Relaxed structures from a DFT study of the reaction Si-N + H2S → Si-SH + H-N of one molecule with one Si-N bond in amorphous SiOCN with 11% H (modelled as Si40O40N18C10H14)

They can include metastable forms, forms that only their symmetry keeps from distorting, and reference structures, such as a clean host or a free molecule. Many lattices were held, and may come from another functional. Learned potentials proposed many of the starting structures, and made any amorphous part.

A cell of the film with the gas or its products, at a minimum along the reaction's path (10 C, 16 H, 18 N, 40 O, 1 S and 40 Si atoms), relaxed in r2SCAN+rVV10:
125
Lattice="11.8071 -0.0246 -0.1788 -0.0242 11.4162 0.0065 -0.1796 0.0069 11.4107" pbc="T T T"
C 0.749 0.826 0.053
C 2.283 3.526 0.087
Si 7.832 4.9 0.187
Si 9.103 7.596 0.154
C 3.433 6.654 0.333
Si 10.799 3.997 0.374
N 1.587 9.403 0.627
C 4.336 9.707 0.637
H 3.879 10.695 0.589
N 6.355 5.441 0.889
Si 1.218 2.364 1.067
Si 3.018 8.487 1.111
O 4.377 1.89 1.237
C 9.238 4.423 1.274
Si 2.797 5.11 1.253
H 5.19 9.74 1.325
O 11.716 3.148 1.447
N 10.858 10.005 1.369
Si 0.69 10.673 1.398
H 9.062 3.487 1.819
H 6.303 5.536 1.896
N 9.195 7.69 1.866
O 4.123 4.526 2.026
H 9.368 5.221 2.017
O 2.051 2.054 2.422
H 0.573 5.228 2.413
H 8.326 7.862 2.368
Si 10.491 8.693 2.434
H 6.774 3.049 2.511
Si 3.626 1.76 2.677
C 1.594 5.513 2.666
O 2.732 8.148 2.677
O 0.043 7.868 2.87
O 1.165 10.977 2.935
O 3.681 0.281 3.324
N 6.558 3.644 3.31
Si 1.495 7.26 3.259
Si 4.906 4.128 3.395
H 8.878 1.716 3.532
H 1.876 4.836 3.488
O 4.092 2.784 3.841
O 9.92 9.207 3.876
H 9.671 3.213 4.017
Si 2.267 11.339 4.131
C 9.001 2.418 4.37
H 1.391 2.109 4.739
S 4.997 5.762 4.686
H 3.676 5.999 4.707
Si 7.379 3.214 4.778
O 10.575 0.157 4.905
O 1.654 7.457 4.882
O 2.549 9.966 4.935
H 8.465 7.579 5.195
Si 10.479 9.977 5.178
C 1.726 1.251 5.34
O 7.687 4.587 5.563
H 0.79 0.811 5.698
Si 9.84 1.414 5.658
O 6.401 2.306 5.726
Si 1.62 8.884 5.672
O 0.111 9.427 5.733
H 0.75 6.268 6.094
N 8.089 7.212 6.063
O 9.483 9.734 6.42
O 10.978 2.196 6.531
O 8.697 0.774 6.634
O 9.998 5.093 6.576
Si 8.443 5.599 6.551
O 4.089 1.709 6.937
Si 2.507 2 6.905
N 0.79 5.722 6.945
N 6.849 9.896 6.858
O 2.459 3.638 6.988
Si 7.065 8.178 7.047
Si 5.647 2.061 7.134
O 5.564 7.545 7.089
Si 8.381 10.685 7.149
O 2.124 8.694 7.169
O 3.582 6.021 7.27
Si 2.257 5.14 7.578
Si 11.231 5.204 7.633
O 4.09 10.411 7.737
O 6.179 0.742 7.907
Si 5.687 10.613 7.996
O 5.918 3.338 8.078
O 7.892 5.441 8.064
Si -0.091 2.201 8.168
Si 4.638 6.83 8.222
N 1.498 1.486 8.289
Si 2.926 9.433 8.359
N 0.039 3.818 8.719
N 7.643 7.996 8.671
O 10.705 6.286 8.752
O 8.537 10.578 8.759
O 10.816 1.188 8.913
N 2.173 5.358 9.307
Si 7.394 6.432 9.259
C 3.751 8.097 9.29
N 1.838 10.298 9.405
Si 5.867 4.012 9.541
C 5.593 5.838 9.505
Si 7.673 9.447 9.578
N 6.02 10.006 9.586
Si 1.782 0.574 9.793
Si 1.07 4.312 10.116
Si 2.509 6.901 10.057
N 0.949 7.639 10.055
O 11.11 9.854 10.141
Si 11.379 6.628 10.192
O 3.231 1.119 10.338
O 4.727 3.258 10.401
O 7.25 3.823 10.425
Si 0.828 9.302 10.418
Si 10.684 1.286 10.529
Si 4.92 9.042 10.499
N 8.221 6.299 10.745
O 10.205 2.819 10.75
N 8.531 9.188 11.018
O 9.518 0.312 11.069
N -0.114 5.142 11.133
Si 3.61 2.46 11.198
O 10.516 7.474 11.243
Si 9.913 10.169 11.246
Si 5.153 6.395 11.286
O 5.832 7.902 11.264

A cell of the film after the reaction (10 C, 16 H, 18 N, 40 O, 1 S and 40 Si atoms), relaxed in r2SCAN+rVV10:
125
Lattice="11.8071 -0.0246 -0.1788 -0.0242 11.4162 0.0065 -0.1796 0.0069 11.4107" pbc="T T T"
C 0.744 0.806 0.062
C 2.274 3.505 0.088
Si 7.829 4.884 0.206
Si 9.1 7.582 0.165
C 3.424 6.636 0.339
Si 10.796 3.981 0.383
N 1.581 9.383 0.636
C 4.325 9.686 0.647
H 3.867 10.674 0.599
N 6.357 5.431 0.911
Si 1.213 2.344 1.073
Si 3.007 8.464 1.123
O 4.372 1.865 1.241
C 9.239 4.408 1.288
Si 2.782 5.089 1.252
H 5.18 9.72 1.334
N 10.854 9.989 1.383
Si 0.688 10.653 1.408
O 11.713 3.129 1.454
H 9.063 3.474 1.835
H 6.313 5.527 1.918
N 9.193 7.673 1.875
O 4.124 4.496 1.993
H 9.371 5.207 2.029
O 2.049 2.038 2.428
H 8.325 7.838 2.382
Si 10.497 8.666 2.44
H 0.581 5.175 2.457
H 6.719 3.005 2.575
Si 3.624 1.744 2.683
C 1.601 5.484 2.686
O 2.725 8.125 2.689
O 0.042 7.828 2.838
O 1.168 10.955 2.945
O 3.683 0.269 3.337
N 6.542 3.66 3.339
Si 1.489 7.233 3.272
Si 4.882 4.136 3.385
H 8.875 1.778 3.542
H 1.922 4.832 3.512
O 4.097 2.776 3.837
O 9.948 9.17 3.895
H 9.655 3.261 4.084
Si 2.27 11.319 4.141
C 8.987 2.451 4.405
S 4.665 5.901 4.474
H 1.39 2.089 4.748
Si 7.354 3.222 4.807
O 10.531 0.16 4.882
O 1.584 7.466 4.891
O 2.561 9.947 4.944
Si 10.477 9.984 5.182
C 1.721 1.229 5.348
H 8.55 7.596 5.259
H 5.514 5.577 5.461
O 7.615 4.594 5.619
H 0.783 0.79 5.701
Si 9.818 1.41 5.666
O 6.374 2.298 5.74
Si 1.608 8.885 5.682
O 0.122 9.491 5.768
H 0.762 6.25 6.094
N 8.106 7.201 6.081
O 9.473 9.731 6.419
O 10.969 2.17 6.541
O 8.675 0.764 6.64
O 9.989 5.062 6.578
Si 8.443 5.588 6.576
Si 2.497 1.972 6.917
N 0.793 5.695 6.941
N 6.838 9.872 6.871
O 4.078 1.68 6.962
O 2.455 3.609 7
O 5.587 7.472 7.084
Si 7.069 8.157 7.062
Si 5.634 2.04 7.154
O 2.12 8.671 7.175
Si 8.368 10.673 7.157
O 3.606 5.972 7.284
Si 2.261 5.116 7.577
Si 11.233 5.18 7.631
O 4.086 10.389 7.745
O 6.176 0.722 7.92
Si 5.679 10.594 8.01
O 5.911 3.322 8.093
O 7.896 5.431 8.089
Si -0.1 2.177 8.177
Si 4.643 6.801 8.237
N 1.486 1.459 8.298
Si 2.92 9.411 8.365
N 0.034 3.796 8.722
O 10.707 6.266 8.748
N 7.632 7.983 8.691
O 8.529 10.563 8.766
O 10.804 1.169 8.924
N 2.165 5.34 9.308
Si 7.389 6.419 9.281
C 3.753 8.075 9.291
N 1.835 10.275 9.415
C 5.593 5.818 9.526
Si 5.865 3.994 9.559
Si 7.667 9.437 9.593
N 6.013 9.992 9.601
Si 1.776 0.552 9.802
Si 1.064 4.293 10.117
Si 2.505 6.881 10.06
N 0.946 7.621 10.059
Si 11.374 6.61 10.192
O 11.105 9.838 10.151
O 3.225 1.101 10.341
O 4.724 3.239 10.413
O 7.248 3.805 10.444
Si 0.822 9.283 10.427
Si 10.678 1.269 10.54
Si 4.913 9.023 10.51
O 10.201 2.803 10.76
N 8.218 6.282 10.762
N 8.526 9.175 11.031
O 9.512 0.296 11.082
N -0.119 5.125 11.137
Si 3.604 2.44 11.204
O 10.51 7.46 11.239
Si 5.148 6.377 11.306
O 5.825 7.885 11.277
Si 9.91 10.154 11.26

A cell of the film with the gas or its products, at a minimum along the reaction's path (10 C, 16 H, 18 N, 40 O, 1 S and 40 Si atoms), relaxed in r2SCAN+rVV10:
125
Lattice="11.6475 0.0188 0.1176 0.0186 11.5256 -0.0268 0.1177 -0.0266 11.4698" pbc="T T T"
H 6.291 3.158 0.296
O 0.203 4.171 0.264
Si 7.498 5.096 0.344
N 4.149 5.84 0.309
Si 5.302 7.137 0.538
C 9.369 5.159 0.669
O 11.658 6.969 0.665
Si 8.111 7.858 0.688
O 7.504 9.351 0.652
O 0.133 0.819 0.811
Si 10.397 3.613 0.876
N 6.91 6.622 0.943
H 3.748 8.925 0.932
Si 8.163 10.84 0.874
N 6.658 3.732 1.064
Si 11.285 10.836 1.201
C 4.473 8.424 1.581
O 1.859 5.314 1.739
Si 3.473 5.187 1.76
N 9.688 10.532 1.758
H 5.183 9.198 1.881
O 7.245 0.107 1.992
Si 0.772 6.537 1.968
O 4.08 3.704 2.059
N 9.113 7.71 2.055
O 0.743 10.281 2.112
Si 9.446 6.043 2.322
Si 5.665 3.4 2.453
H 2.571 0.478 2.688
H 11.367 2.261 2.7
C 10.629 3.073 2.697
N 1.745 7.808 2.74
Si 9.564 9.165 2.834
O 5.715 1.867 2.995
O 3.918 6.135 2.996
Si 3.504 7.723 2.983
H 2.931 2.323 3.105
H 9.689 2.637 3.073
O 8.349 5.222 3.208
C 11.027 6.044 3.202
Si 0.887 9.203 3.295
Si 6.447 0.441 3.37
O 5.408 10.718 3.593
S 2.208 1.333 3.658
O 5.99 4.406 3.691
N 10.924 8.83 3.826
O 8.312 9.368 3.857
Si 11.144 4.386 3.983
Si 7.099 5.441 4.213
O 6.746 7.041 4.221
H 1.857 4.102 4.268
N 3.95 8.387 4.491
O 1.626 9.974 4.501
H 8.535 0.403 4.648
Si 10.723 7.289 4.573
N 0.994 4.348 4.745
Si 4.998 9.741 4.845
C 7.492 0.612 4.93
Si 7.766 8.188 4.854
H 7.465 1.66 5.264
O 10.122 4.522 5.283
N 9.166 7.171 5.362
O 0.233 6.966 5.538
O 7.573 5.043 5.734
O 2.689 6.177 5.768
Si 1.16 5.656 5.857
C 6.626 9.286 5.86
Si 2.293 10.222 5.939
N 3.98 10.617 5.933
Si 3.412 7.604 5.978
Si 9.106 5.514 6.085
Si 7.126 11.088 6.42
O 4.796 7.265 6.719
O 1.431 11.404 6.699
N 2.397 8.714 6.854
Si 6.005 8.225 7.223
O 5.831 0.263 7.264
H 3.672 2.06 7.327
O 0.726 5.273 7.365
Si 4.603 10.773 7.538
O 8.247 11.118 7.589
N 9.595 5.301 7.718
H 2.306 3.085 7.811
O 6.926 7.111 8.034
C 2.882 2.19 8.081
Si 1.859 0.614 8.153
N 5.368 9.382 8.284
H 8.983 5.782 8.382
Si 11.127 5.034 8.486
Si 2.369 9.164 8.513
C 3.149 10.898 8.681
O 9.58 1.484 8.811
O 0.815 9.282 8.917
O 4.741 5.81 9.012
Si 8.926 11.508 9.005
O 10.048 10.34 9.116
N 11.621 3.539 9.257
Si 6.254 6.386 9.35
C 0.496 0.633 9.489
H 7.366 4.35 9.526
O 3.253 8.275 9.573
Si 10.824 2.062 9.684
O 11.119 6.083 9.743
Si 11.53 10.424 9.723
Si 3.564 2.381 9.818
Si 4.812 8.83 9.783
O 2.275 5.009 10.013
N 7.233 5.185 10.098
O 4.489 3.634 10.185
Si 3.9 5.15 10.234
O 4.517 1.147 10.302
Si 1.182 3.853 10.404
N 5.822 7.662 10.42
Si 3.779 11.243 10.364
H 6.977 11.299 10.524
C 7.999 0.12 10.686
N 2.133 2.474 10.825
O 4.808 10.099 10.817
H 7.917 1.199 10.875
O 9.298 7.572 10.924
Si 1.366 0.966 11.099
O 10.173 2.412 11.2
Si 10.492 6.446 11.19
O 11.509 10 11.282
O 2.556 11.396 11.421

A cell of the film with the gas or its products, at a minimum along the reaction's path (10 C, 16 H, 18 N, 40 O, 1 S and 40 Si atoms), relaxed in r2SCAN+rVV10:
125
Lattice="11.6475 0.0188 0.1176 0.0186 11.5256 -0.0268 0.1177 -0.0266 11.4698" pbc="T T T"
H 5.884 3.329 0.285
O 0.123 4.17 0.275
Si 7.418 5.135 0.351
N 4.062 5.848 0.371
Si 5.192 7.165 0.582
C 9.268 5.134 0.694
O 11.527 6.984 0.679
Si 8.004 7.868 0.74
O 0.078 0.839 0.822
O 7.41 9.37 0.761
Si 10.332 3.602 0.893
H 3.684 9.013 0.929
N 6.531 3.622 1.04
N 6.8 6.619 0.984
Si 8.108 10.85 0.979
H 7.218 2.857 1.08
Si 11.256 10.85 1.249
H 5.118 0.411 1.607
S 4.266 1.446 1.634
C 4.384 8.498 1.595
O 1.746 5.394 1.752
N 9.654 10.49 1.767
Si 3.355 5.266 1.854
H 5.115 9.255 1.894
Si 0.659 6.593 1.988
N 9.029 7.681 2.079
O 7.323 0.178 2.154
O 0.665 10.392 2.238
O 3.867 3.821 2.271
Si 9.341 6.017 2.36
Si 5.356 3.106 2.634
H 11.343 2.268 2.684
C 10.586 3.062 2.711
N 1.634 7.877 2.752
Si 9.487 9.137 2.857
O 3.803 6.255 3.042
Si 3.398 7.827 3
H 9.669 2.593 3.105
O 8.232 5.168 3.199
C 10.933 6.043 3.224
Si 0.788 9.251 3.356
Si 6.675 0.447 3.641
O 6.205 2.012 3.583
O 5.804 4.414 3.62
O 5.539 10.783 3.756
N 10.831 8.827 3.869
O 8.208 9.315 3.853
Si 11.077 4.384 3.999
Si 6.942 5.367 4.181
O 6.647 6.99 4.215
H 1.785 4.059 4.312
N 3.88 8.451 4.516
Si 10.626 7.276 4.603
O 1.539 9.992 4.561
N 0.919 4.342 4.766
Si 7.664 8.128 4.853
Si 4.969 9.771 4.902
H 8.787 11.52 4.871
C 7.782 0.407 5.145
O 10.028 4.485 5.277
N 9.066 7.129 5.367
H 7.929 1.445 5.472
O 0.136 6.953 5.564
O 7.46 4.99 5.705
O 2.594 6.195 5.775
Si 1.076 5.652 5.879
C 6.572 9.22 5.909
N 3.911 10.661 5.945
Si 3.338 7.614 5.981
Si 2.234 10.234 5.975
Si 8.987 5.465 6.064
Si 7.144 10.957 6.552
O 4.711 7.226 6.72
O 1.357 11.429 6.7
N 2.34 8.719 6.876
Si 5.914 8.18 7.245
O 5.82 0.213 7.263
H 3.535 2.113 7.289
O 0.624 5.263 7.385
Si 4.544 10.781 7.544
N 9.48 5.27 7.705
H 2.141 3.099 7.783
O 8.142 10.894 7.823
C 2.758 2.235 8.058
O 6.824 7.076 8.075
Si 1.776 0.626 8.158
N 5.266 9.355 8.282
H 8.875 5.782 8.351
Si 11.009 5.021 8.49
Si 2.299 9.173 8.531
C 3.071 10.901 8.662
O 9.466 1.41 8.879
O 0.737 9.281 8.921
O 4.618 5.84 9.07
Si 8.832 11.438 9.169
N 11.503 3.528 9.273
Si 6.136 6.395 9.395
O 9.964 10.297 9.366
C 0.413 0.628 9.501
H 7.257 4.354 9.557
O 3.168 8.307 9.624
Si 10.727 2.035 9.704
Si 3.474 2.414 9.779
O 10.975 6.073 9.751
Si 4.734 8.853 9.804
Si 11.498 10.407 9.806
O 2.166 5.028 10.041
O 4.457 1.164 10.106
N 7.105 5.18 10.137
O 4.389 3.657 10.228
Si 3.784 5.17 10.295
Si 3.722 11.278 10.321
Si 1.086 3.85 10.405
N 5.735 7.683 10.464
H 6.865 11.331 10.662
C 7.892 0.132 10.818
N 2.05 2.481 10.802
O 4.768 10.153 10.798
H 7.839 1.216 10.969
O 9.161 7.561 10.954
Si 1.305 0.971 11.097
O 10.077 2.401 11.229
Si 10.373 6.447 11.206
O 11.601 9.979 11.365
O 2.487 11.391 11.36

A cell of the film after the reaction (10 C, 16 H, 18 N, 40 O, 1 S and 40 Si atoms), relaxed in r2SCAN+rVV10:
125
Lattice="11.6475 0.0188 0.1176 0.0186 11.5256 -0.0268 0.1177 -0.0266 11.4698" pbc="T T T"
H 5.969 3.293 0.293
O 0.133 4.161 0.286
Si 7.437 5.148 0.352
N 4.08 5.822 0.383
Si 5.199 7.157 0.588
C 9.284 5.148 0.694
O 11.544 6.984 0.681
Si 8.012 7.883 0.748
O 0.076 0.842 0.82
O 7.409 9.382 0.779
Si 10.334 3.609 0.898
H 3.671 8.985 0.929
N 6.582 3.641 1.05
N 6.813 6.629 0.984
Si 8.095 10.869 1.003
H 3.51 1.92 1.059
H 7.286 2.896 1.143
Si 11.255 10.852 1.254
S 4.588 1.314 1.556
C 4.383 8.488 1.596
O 1.758 5.386 1.761
N 9.654 10.499 1.774
Si 3.367 5.247 1.869
H 5.1 9.265 1.879
Si 0.671 6.589 1.993
N 9.037 7.691 2.086
O 7.335 0.199 2.192
O 0.668 10.395 2.24
O 3.864 3.791 2.289
Si 9.352 6.027 2.361
Si 5.367 3.107 2.634
H 11.323 2.263 2.691
C 10.576 3.066 2.716
N 1.642 7.874 2.754
Si 9.492 9.147 2.867
Si 3.405 7.819 3.006
H 9.654 2.608 3.108
O 3.809 6.245 3.052
O 8.245 5.176 3.199
C 10.941 6.046 3.227
Si 0.794 9.249 3.354
O 6.167 2.014 3.631
O 5.818 4.426 3.604
Si 6.658 0.449 3.665
O 5.535 10.775 3.77
N 10.838 8.829 3.873
O 8.217 9.324 3.867
Si 11.076 4.386 4.003
Si 6.952 5.376 4.177
O 6.656 6.998 4.212
H 1.783 4.058 4.314
N 3.882 8.441 4.523
Si 10.632 7.279 4.606
O 1.547 9.988 4.558
N 0.917 4.335 4.771
H 8.752 0.007 4.92
Si 7.669 8.135 4.861
Si 4.966 9.764 4.912
C 7.765 0.413 5.172
O 10.03 4.49 5.282
N 9.071 7.134 5.372
H 7.906 1.452 5.502
O 0.14 6.951 5.568
O 7.463 4.996 5.702
O 2.595 6.183 5.778
Si 1.075 5.647 5.883
C 6.57 9.217 5.921
Si 3.337 7.602 5.986
Si 2.229 10.219 5.979
N 3.904 10.651 5.955
Si 8.989 5.471 6.067
Si 7.133 10.956 6.574
O 4.712 7.212 6.721
O 1.342 11.41 6.701
N 2.332 8.705 6.88
Si 5.91 8.172 7.249
O 5.803 0.205 7.284
H 3.503 2.101 7.257
O 0.624 5.259 7.39
Si 4.53 10.768 7.556
N 9.479 5.275 7.71
H 2.105 3.082 7.757
O 8.125 10.893 7.849
C 2.732 2.225 8.032
O 6.825 7.072 8.08
Si 1.761 0.61 8.155
N 5.248 9.338 8.285
H 8.873 5.787 8.355
Si 11.008 5.026 8.495
Si 2.281 9.159 8.536
C 3.052 10.888 8.672
O 9.455 1.411 8.893
O 0.715 9.274 8.917
O 4.621 5.833 9.076
Si 8.813 11.443 9.195
N 11.498 3.532 9.281
Si 6.137 6.391 9.399
O 9.944 10.3 9.398
C 0.402 0.623 9.499
H 7.269 4.356 9.562
O 3.149 8.29 9.628
Si 10.718 2.039 9.711
Si 3.462 2.411 9.739
O 10.982 6.082 9.753
Si 4.716 8.837 9.807
Si 11.485 10.401 9.812
O 4.438 1.16 10.077
O 2.169 5.029 10.05
N 7.115 5.184 10.14
O 4.38 3.644 10.209
Si 3.79 5.161 10.301
Si 3.72 11.272 10.327
Si 1.086 3.853 10.408
N 5.726 7.675 10.467
H 6.845 11.359 10.7
C 7.878 0.15 10.843
N 2.051 2.476 10.791
O 4.754 10.138 10.795
H 7.831 1.235 10.994
O 9.173 7.577 10.963
Si 1.294 0.967 11.087
O 10.074 2.408 11.236
Si 10.384 6.46 11.21
O 11.615 9.98 11.371
O 2.501 11.423 11.385

A cell of the film with the gas or its products, at a minimum along the reaction's path (10 C, 16 H, 18 N, 40 O, 1 S and 40 Si atoms), relaxed in r2SCAN+rVV10:
125
Lattice="11.6475 0.0188 0.1176 0.0186 11.5256 -0.0268 0.1177 -0.0266 11.4698" pbc="T T T"
O 2.377 11.324 0.011
O 0.144 4.055 0.317
H 6.185 3.06 0.368
Si 7.428 4.97 0.408
N 4.089 5.714 0.38
Si 5.239 7.014 0.603
C 9.304 5.03 0.715
O 11.6 6.845 0.706
Si 8.049 7.747 0.728
O 7.461 9.252 0.7
O 0.077 0.726 0.87
Si 10.34 3.494 0.931
N 6.851 6.506 0.991
H 3.752 8.864 1.036
Si 8.097 10.747 0.975
N 6.583 3.611 1.138
Si 11.27 10.731 1.281
C 4.452 8.307 1.665
Si 3.418 5.05 1.834
O 1.805 5.188 1.796
N 9.656 10.406 1.784
Si 0.724 6.418 2.004
H 5.198 9.038 1.989
O 4.014 3.567 2.144
N 9.055 7.579 2.087
O 7.254 11.501 2.131
O 0.714 10.256 2.239
Si 9.384 5.915 2.361
Si 5.595 3.277 2.54
H 11.314 2.117 2.725
C 10.584 2.934 2.749
N 1.707 7.7 2.766
Si 9.517 9.033 2.857
Si 3.462 7.602 3.045
O 5.684 1.755 3.118
H 9.647 2.492 3.125
O 3.86 6.012 3.062
C 10.977 5.894 3.225
O 8.287 5.102 3.255
Si 0.853 9.093 3.334
Si 6.413 0.331 3.507
O 5.367 10.611 3.696
O 5.926 4.304 3.76
N 10.896 8.658 3.79
O 8.266 9.239 3.884
Si 11.099 4.25 4.026
H 1.812 3.919 4.334
Si 7.044 5.333 4.268
O 6.7 6.935 4.289
Si 10.679 7.138 4.571
N 3.894 8.267 4.562
O 1.56 9.84 4.579
H 8.494 0.255 4.779
N 0.949 4.206 4.788
Si 7.737 8.08 4.911
Si 4.955 9.613 4.925
C 7.461 0.491 5.075
O 10.076 4.387 5.324
H 7.457 1.541 5.405
N 9.131 7.029 5.38
O 0.191 6.83 5.545
O 7.525 4.925 5.785
O 2.636 6.051 5.831
Si 1.11 5.519 5.896
C 6.592 9.165 5.945
Si 3.35 7.482 6.045
Si 2.246 10.099 6.002
N 3.923 10.496 5.997
Si 9.061 5.386 6.121
H 11.372 9.124 6.283
Si 7.073 10.965 6.559
S 10.214 9.646 6.701
H 10.712 10.892 6.698
O 1.407 11.324 6.731
O 4.736 7.144 6.783
N 2.322 8.593 6.923
O 5.744 0.147 7.346
Si 5.949 8.098 7.292
H 3.616 1.942 7.389
O 0.659 5.153 7.403
Si 4.527 10.647 7.611
N 9.539 5.18 7.758
O 8.106 11.003 7.822
H 2.251 2.972 7.87
C 2.825 2.076 8.141
O 6.863 6.985 8.105
Si 1.799 0.503 8.215
N 5.284 9.25 8.344
H 8.915 5.653 8.416
Si 11.066 4.917 8.533
Si 2.267 9.05 8.584
C 3.068 10.774 8.745
O 9.486 1.377 8.912
O 0.7 9.187 8.958
O 4.671 5.689 9.074
Si 8.775 11.451 9.23
N 11.557 3.423 9.309
Si 6.184 6.261 9.417
C 0.423 0.519 9.54
H 7.284 4.219 9.59
O 3.156 8.159 9.64
O 9.874 10.299 9.556
Si 10.759 1.95 9.747
O 11.058 5.965 9.788
Si 4.722 8.702 9.844
Si 3.506 2.265 9.876
Si 11.454 10.314 9.851
O 2.213 4.896 10.069
N 7.158 5.056 10.162
O 4.456 1.024 10.347
O 4.429 3.516 10.252
Si 3.837 5.031 10.303
Si 3.708 11.125 10.424
Si 1.12 3.74 10.455
N 5.741 7.54 10.481
H 6.798 11.361 10.738
C 7.836 0.131 10.872
N 2.07 2.362 10.873
O 4.729 9.974 10.875
O 9.233 7.446 10.963
H 7.82 1.203 11.102
Si 1.305 0.857 11.151
Si 10.428 6.324 11.237
O 10.118 2.292 11.264
O 11.631 9.864 11.397

A cell of the film with the gas or its products, at a minimum along the reaction's path (10 C, 16 H, 18 N, 40 O, 1 S and 40 Si atoms), relaxed in r2SCAN+rVV10:
125
Lattice="11.6475 0.0188 0.1176 0.0186 11.5256 -0.0268 0.1177 -0.0266 11.4698" pbc="T T T"
O 2.371 11.226 0.031
H 6.242 2.942 0.405
O 0.146 3.993 0.35
Si 7.429 4.897 0.448
N 4.082 5.643 0.405
Si 5.237 6.939 0.636
O 11.593 6.786 0.748
C 9.305 4.97 0.762
Si 8.044 7.665 0.79
O 7.432 9.155 0.763
O 0.079 0.638 0.907
Si 10.342 3.43 0.963
N 6.845 6.425 1.045
H 3.692 8.738 1.029
Si 8.092 10.646 0.974
N 6.588 3.532 1.17
Si 11.223 10.654 1.294
C 4.415 8.231 1.676
O 1.791 5.129 1.835
N 9.624 10.344 1.845
Si 3.405 4.987 1.859
H 5.129 9.001 1.975
Si 0.713 6.361 2.05
O 7.199 11.446 2.064
O 3.999 3.505 2.166
N 9.052 7.523 2.154
O 0.679 10.115 2.21
Si 9.386 5.857 2.413
Si 5.578 3.2 2.554
H 11.328 2.082 2.773
C 10.589 2.892 2.781
N 1.685 7.631 2.825
Si 9.509 8.982 2.929
O 5.632 1.668 3.103
O 3.85 5.943 3.089
Si 3.443 7.532 3.073
H 9.663 2.436 3.164
O 8.295 5.03 3.301
C 10.972 5.867 3.287
Si 0.834 9.033 3.384
Si 6.373 0.245 3.465
O 5.346 10.51 3.68
O 5.927 4.213 3.786
N 10.873 8.648 3.919
O 8.257 9.183 3.953
Si 11.092 4.214 4.059
H 1.804 3.913 4.339
Si 7.039 5.248 4.299
O 6.695 6.85 4.312
N 3.893 8.185 4.588
O 1.589 9.802 4.584
H 8.454 0.222 4.738
Si 10.672 7.108 4.662
N 0.942 4.145 4.828
Si 7.713 8 4.946
Si 4.949 9.535 4.936
C 7.41 0.417 5.026
H 7.37 1.466 5.358
O 10.072 4.353 5.364
N 9.115 6.988 5.455
H 0.181 1.859 5.571
O 0.185 6.771 5.621
O 7.521 4.853 5.82
Si 1.103 5.456 5.945
O 2.635 5.968 5.866
S 10.778 1.113 6.036
H 9.94 2.16 5.952
C 6.571 9.087 5.957
Si 2.257 10.006 6.025
N 3.935 10.424 6.018
Si 3.363 7.394 6.072
Si 9.048 5.336 6.173
Si 7.065 10.893 6.517
O 4.749 7.055 6.808
O 1.42 11.2 6.781
N 2.351 8.508 6.948
Si 5.95 8.022 7.318
O 5.772 0.066 7.37
H 3.615 1.87 7.423
O 0.654 5.067 7.446
Si 4.545 10.575 7.633
O 8.19 10.93 7.682
N 9.529 5.094 7.803
H 2.243 2.892 7.906
O 6.87 6.913 8.135
Si 1.799 0.419 8.245
C 2.82 1.997 8.173
N 5.303 9.177 8.374
H 8.901 5.544 8.473
Si 11.06 4.836 8.576
Si 2.308 8.971 8.607
C 3.091 10.702 8.773
O 9.472 1.3 8.96
O 0.75 9.094 9
O 4.68 5.619 9.107
Si 8.847 11.311 9.113
O 9.978 10.151 9.222
N 11.553 3.347 9.351
Si 6.193 6.189 9.45
C 0.429 0.442 9.575
H 7.274 4.138 9.637
O 3.187 8.081 9.67
Si 10.754 1.869 9.776
O 11.047 5.894 9.827
Si 11.466 10.235 9.814
Si 3.501 2.187 9.911
Si 4.749 8.633 9.879
O 2.212 4.816 10.097
N 7.166 4.984 10.199
O 4.426 3.441 10.274
Si 3.837 4.956 10.328
O 4.455 0.953 10.392
Si 1.119 3.661 10.491
N 5.76 7.466 10.518
Si 3.718 11.048 10.456
H 6.893 11.064 10.628
C 7.926 11.433 10.758
N 2.068 2.282 10.912
O 4.75 9.905 10.908
H 7.806 0.986 10.965
O 9.227 7.382 11.02
Si 1.304 0.772 11.185
O 10.122 2.222 11.302
Si 10.425 6.257 11.278
O 11.456 9.816 11.375
